Compound & Space group & Case & Functional & Work function [eV] \\
\hline
MgTi2Mo & P4/mmm & (110) surface, 4.5 Å film & r2SCAN+rVV10 & 4.18 \\